a mean-field microkinetic model on RPBE//rev-vdW-DF2 (worse than guessing on published processes) run on two-step (AB) thermal ALD of W on single-crystal W(110), A = WOCl4, B = CH3CH2OH, doses: 10 Pa for 2 s then 100 Pa for 10 s, with 5 s purges (remark: this model missed its lab check; no growth of W; that may be false, as this functional puts deposition too far uphill) finished: net number of W atoms deposited per unit area per cycle at 100 °C = 0.00 atoms/nm², net number of W atoms deposited per unit area per cycle at 200 °C = 0.00 atoms/nm², net number of W atoms deposited per unit area per cycle at 300 °C = 0.00 atoms/nm²